[HSE] interfacial N dangling bond backed by three Ga, with Cl added, in Si3N4 on the polar faces of Al0.25Ga0.75N, depth 1.0 Å in the Al0.25Ga0.75N, N-polar (000-1) face against Si3N4, interface 2 (remark: one site in one model; a metastable level; a lower structure may be missing; the passivant also bonds to other atoms; the passivant doesn't stay bonded at the defect; the defect moves or rebonds away from this site; this method missed its lab check): thermodynamic charge transition level ε(0/-1) referenced to the Al0.25Ga0.75N valence band maximum = 2.32 eV
[HISS] N substituting for O near the SiO2/Al0.25Ga0.75N interfaces on both polar faces, 2.2 Å into a-SiO2 from interface 1, where SiO2 meets the metal-polar (0001) face of Al0.25Ga0.75N, site with 2 bonds to Si (remark: one site in one model; one charge is only metastable; includes a wider rearrangement of the stack; the same calculation in HSE06 missed its lab check): thermodynamic charge transition level ε(-1/-2) referenced to the Al0.25Ga0.75N valence band maximum = 5.59 eV
[r²SCAN] an N vacancy near the interface of Al2O3 on Al0.25Ga0.75N(0001), 0.9 Å into the Al0.25Ga0.75N from interface 2, the N face, (000-1), of Al0.25Ga0.75N against Al2O3, at a site bonded to 1 Al + 3 Ga (remark: one site in one model; one charge is only metastable; the same calculation in HSE06 missed its lab check): thermodynamic charge transition level ε(+1/0) referenced to the Al0.25Ga0.75N valence band maximum = 2.98 eV, thermodynamic charge transition level ε(0/-1) referenced to the Al0.25Ga0.75N valence band maximum = 3.43 eV